Calculated properties

r²SCAN run on Zn2Ag3La in P63/mmc finished: electronic density of states near the Fermi level (within about 0.4 eV) = 0.466 states/eV per atom
HSE run on ZrRuCoGa in F-43m, neutral Zr-on-Ga antisite, 32-atom cell finished: electronic density of states near the Fermi level (within about 0.4 eV) = 0.290 states/eV per atom
HSE run on ordered Ge0.4Si0.6C in Imm2, neutral Si vacancy (site 1 of 3), 50 atoms/cell finished: electronic density of states near the Fermi level (within about 0.4 eV) = 0.110 states/eV per atom
GGA-PBEsol run on Nb2CrMn in P4/mmm, neutral Cr-on-Nb antisite, 32-atom cell finished: electronic density of states near the Fermi level (within about 0.4 eV) = 0.719 states/eV per atom
HSE run on Co5Rh3Ru2 in P3m1, Ni at the Ru position (site 2 of 2), Ni doping level: 25% finished: electronic density of states near the Fermi level (within about 0.4 eV) = 0.534 states/eV per atom, near-E_F spin polarization = -19.54 %, total spin magnetic moment of the cell = 27.08 μB, maximum spin magnetic moment on a single atom = 2.314 μB
HSEsol run on AgWSr2O6 in C2/m, La at the Sr position, substitution level 1/6 (remark: doubtful: the cells may differ in a second way, such as a distortion that only some of them made, so their differences needn't come from the stated change) finished: electronic density of states near the Fermi level (within about 0.4 eV) = 0.006 states/eV per atom
r²SCAN run on Nb5TaC6 in P-3m1, P at the C position (site 3 of 3), substitution level 1/24 finished: electronic density of states near the Fermi level (within about 0.4 eV) = 0.320 states/eV per atom
r²SCAN run on Sr2NiSi3 in Pmm2 finished: electronic density of states near the Fermi level (within about 0.4 eV) = 0.387 states/eV per atom
BEEF-vdW run on Al6PtY2Ge4 in R-3m, Zn at the Ge position (7-fold site), substitution level 1/16 (remark: doubtful) finished: electronic density of states near the Fermi level (within about 0.4 eV) = 0.235 states/eV per atom
HSE run on Ga8Cu4Y in C2/m, neutral Cu vacancy, 26 atoms/cell finished: electronic density of states near the Fermi level (within about 0.4 eV) = 0.249 states/eV per atom
GGA-PBEsol run on Ga5Ba5Si in P-6m2, Ge at the Si position, substitution level 1/4 (remark: doubtful) finished: electronic density of states near the Fermi level (within about 0.4 eV) = 0.421 states/eV per atom
r²SCAN run on CuCo3NbTa in Amm2, W at the Ta position, substitution level 1/6 finished: electronic density of states near the Fermi level (within about 0.4 eV) = 1.231 states/eV per atom